Simulation summary

Formula, Space group, System, Functional, Remark, Result
Te_S point defect in suspended monolayer GaS, -, -, DFT-HSE06, the defect holds the carrier little better than the perfect sheet does; such values missed their lab check, "(0/+1) thermodynamic transition level above the valence band edge -0.26 eV; (0/+1) thermodynamic transition level below the conduction band edge 3.49 eV; Fermi-level position of the +1/0 charge-state transition, with the vacuum level as zero -7.03 eV; (−2/0) thermodynamic transition level above the valence band edge 3.87 eV; (−2/0) thermodynamic transition level below the conduction band edge -0.63 eV; Fermi-level position of the 0/-2 charge-state transition, with the vacuum level as zero -2.90 eV"
3C-SiC, F-43m, Co on Si's site, G₀W₀@r2SCAN + r2SCAN relaxation energies, less sure for a partly filled d or f shell; not converged with the cell's size; not checked against measurements, (0/+1) thermodynamic transition level above the valence band edge 1.48 eV
germanium, -, point defect Mn_i, r2SCAN with HSE06 band edges, "an unsure finite-size correction; a lower state may be missing; spin-orbit coupling matters here, and is left out; less sure for a partly filled d or f shell; this method missed its lab check", (0/+1) thermodynamic transition level above the valence band edge 0.71 eV; (0/+1) thermodynamic transition level below the conduction band edge 0.04 eV
OH on S's site in free-standing monolayer 1T-PtS2, -, -, r2SCAN+rVV10, such values missed their lab check, "(0/+1) thermodynamic transition level above the valence band edge 1.08 eV; (0/+1) thermodynamic transition level below the conduction band edge 0.98 eV; Fermi-level position of the +1/0 charge-state transition, with the vacuum level as zero -5.60 eV; (−1/0) thermodynamic transition level above the valence band edge 1.89 eV; (−1/0) thermodynamic transition level below the conduction band edge 0.17 eV; Fermi-level position of the 0/-1 charge-state transition, with the vacuum level as zero -4.79 eV"
Zr adatom on free-standing monolayer 2H-MoS2, -, -, DFT-HSE06, the same atoms are lower as another defect; such values missed their lab check, "(0/+1) thermodynamic transition level above the valence band edge 1.44 eV; (0/+1) thermodynamic transition level below the conduction band edge 0.78 eV; Fermi-level position of the +1/0 charge-state transition, with the vacuum level as zero -4.93 eV; (−1/0) thermodynamic transition level above the valence band edge 2.37 eV; (−1/0) thermodynamic transition level below the conduction band edge -0.15 eV; Fermi-level position of the 0/-1 charge-state transition, with the vacuum level as zero -4.00 eV"
beta-Si3N4, P63/m, Gd on Si's site, DFT-HSE06, the host's gap may be too narrow; not checked against measurements; 4f levels left out, (−1/0) thermodynamic transition level above the valence band edge 1.13 eV; (−1/0) thermodynamic transition level below the conduction band edge 4.64 eV
aluminium nitride, -, "point defect As_Al, in its lowest form at each charge", DFT-HSE06, not checked against measurements, "(0/+2) thermodynamic transition level above the valence band edge 3.28 eV; rate of change with pressure of ET − EV for the (+2/0) level 20 meV/GPa; d(EC − ET)/dp, +2/0 level 24 meV/GPa"
Al7GaN8, #8, "point defect Sn_Ga, an ordered alloy", DFT-HSE06, the host's gap may be too narrow; this method missed its lab check, (−1/+1) thermodynamic transition level above the valence band edge 4.49 eV; (−1/+1) thermodynamic transition level below the conduction band edge 0.74 eV
Hf on S's site in free-standing monolayer 1T-HfS2, -, -, dielectric-dependent range-separated hybrid r2SCAN, such values missed their lab check, "(+1/+2) thermodynamic transition level above the valence band edge 1.66 eV; (+1/+2) thermodynamic transition level below the conduction band edge 1.39 eV; Fermi-level position of the +2/+1 charge-state transition, with the vacuum level as zero -5.83 eV; (0/+1) thermodynamic transition level above the valence band edge 2.12 eV; (0/+1) thermodynamic transition level below the conduction band edge 0.93 eV; Fermi-level position of the +1/0 charge-state transition, with the vacuum level as zero -5.38 eV"
Pb2ZrTiO6, R3m, interstitial Cr, DD-RSH-CAM, a lower state may be missing; less sure for a partly filled d or f shell; a charge may not be stable; an unsure finite-size correction; this method missed its lab check, (+4/+6) thermodynamic transition level above the valence band edge 0.13 eV; (+4/+6) thermodynamic transition level below the conduction band edge 4.26 eV
cubic boron nitride, -, "point defect B_N, in its lowest form at each charge", DFT-HSE06, not checked against measurements, "(−2/−1) thermodynamic transition level above the valence band edge 3.87 eV; rate of change with pressure of ET − EV for the (-1/-2) level 5 meV/GPa; d(EC − ET)/dp, -1/-2 level -2 meV/GPa"
wurtzite BeO, P63mc, Ta on Be's site, r2SCAN with HSE06 band edges, "spin-orbit coupling matters here, and is left out; less sure for a partly filled d or f shell; an unsure finite-size correction; the host's gap may be too narrow", (+2/+3) thermodynamic transition level above the valence band edge 3.38 eV; (+2/+3) thermodynamic transition level below the conduction band edge 6.18 eV; (+1/+2) thermodynamic transition level above the valence band edge 4.47 eV; (+1/+2) thermodynamic transition level below the conduction band edge 5.09 eV
anatase titania, -, point defect N_i, G₀W₀@r2SCAN + r2SCAN relaxation energies, a lower state may be missing; the host's gap is unsure; not converged with the cell's size; not checked against measurements, (+2/+3) thermodynamic transition level above the valence band edge 2.13 eV
monoclinic HfO2, P21/c, "F on O's site next to interstitial H, in its lowest form at each charge", DFT-HSE06, its two charges lie on unlike sites or axes; not checked against measurements, "(−2/0) thermodynamic transition level above the valence band edge 5.53 eV; rate of change with pressure of ET − EV for the (0/-2) level 13 meV/GPa; d(EC − ET)/dp, 0/-2 level -13 meV/GPa"
gallium(III) nitride, -, "point defect F_N, net spin 0 μB at charge +2 and 1 μB at charge +1", DFT-HSE06, one charge is never the lowest (negative U), (+1/+2) thermodynamic transition level above the valence band edge 2.90 eV; (+1/+2) thermodynamic transition level below the conduction band edge 0.31 eV
rutile SnO2, P42/mnm, Ru on Sn's site, r2SCAN with HSE06 band edges, less sure for a partly filled d or f shell; the host's gap may be too narrow, (+1/+2) thermodynamic transition level above the valence band edge 0.43 eV; (+1/+2) thermodynamic transition level below the conduction band edge 2.42 eV; (0/+1) thermodynamic transition level above the valence band edge 1.71 eV; (0/+1) thermodynamic transition level below the conduction band edge 1.14 eV
one extra Co atom in amorphous SiC:H containing 42% H, -, mean over cells' lowest sites, DD-PBE0 on r2SCAN geometries, not checked against measurements; the glass is a bond-switching model; this method may prefer other sites; charge or spin leaves the guest in some cells, (+1/+2) thermodynamic transition level above the valence band edge 0.32 eV
Cl_Se point defect in suspended monolayer InSe, -, -, DFT-HSE06, "a shallow level, mostly set by the cell's size; depends on the cell's size; such values missed their lab check", "(0/+1) thermodynamic transition level above the valence band edge 1.86 eV; (0/+1) thermodynamic transition level below the conduction band edge 0.41 eV; Fermi-level position of the +1/0 charge-state transition, with the vacuum level as zero -4.57 eV"
α-quartz silicon dioxide, #154, "V_Si–V_O center, net spin 1 μB at charge +1 and 0 μB at charge 0", DD-r2SCAN, one charge is never the lowest (negative U), (0/+1) thermodynamic transition level above the valence band edge 2.82 eV; (0/+1) thermodynamic transition level below the conduction band edge 7.76 eV
vacancy of Sn beside a vacancy of S in free-standing monolayer 1T-SnS2, -, -, r2SCAN+rVV10, one charge is never the lowest in HSE06 (negative U); such values missed their lab check, "(+1/+2) thermodynamic transition level above the valence band edge 0.72 eV; (+1/+2) thermodynamic transition level below the conduction band edge 1.23 eV; Fermi-level position of the +2/+1 charge-state transition, with the vacuum level as zero -6.39 eV; (0/+1) thermodynamic transition level above the valence band edge 0.61 eV; (0/+1) thermodynamic transition level below the conduction band edge 1.34 eV; Fermi-level position of the +1/0 charge-state transition, with the vacuum level as zero -6.50 eV"
2H-WS2, P63/mmc, Ir on W's site, DFT-HSE06, "spin-orbit coupling matters here, and is left out; less sure for a partly filled d or f shell", (0/+1) thermodynamic transition level above the valence band edge 0.30 eV; (0/+1) thermodynamic transition level below the conduction band edge 1.29 eV; (−1/0) thermodynamic transition level above the valence band edge 0.72 eV; (−1/0) thermodynamic transition level below the conduction band edge 0.87 eV
gallium(III) arsenide, -, point defect N_i, DFT-HSE06, "a lower state may be missing; spin-orbit coupling matters here, and is left out; a charge may not be stable; this method missed its lab check", (0/+1) thermodynamic transition level above the valence band edge 0.09 eV; (0/+1) thermodynamic transition level below the conduction band edge 1.26 eV
Ru on Pt's site in free-standing monolayer 1T-PtSe2, -, -, r2SCAN+rVV10, such values missed their lab check, "(−2/−1) thermodynamic transition level above the valence band edge 2.07 eV; (−2/−1) thermodynamic transition level below the conduction band edge -0.49 eV; Fermi-level position of the -1/-2 charge-state transition, with the vacuum level as zero -3.88 eV"
disilicon dinitride oxide, #36, point defect Fe_i, DFT-HSE06, a lower state may be missing; less sure for a partly filled d or f shell; the host's gap may be too narrow; this method missed its lab check, (+1/+2) thermodynamic transition level above the valence band edge 2.52 eV; (+1/+2) thermodynamic transition level below the conduction band edge 4.08 eV; (−1/+1) thermodynamic transition level above the valence band edge 4.77 eV; (−1/+1) thermodynamic transition level below the conduction band edge 1.83 eV; (−2/−1) thermodynamic transition level above the valence band edge 5.72 eV; (−2/−1) thermodynamic transition level below the conduction band edge 0.88 eV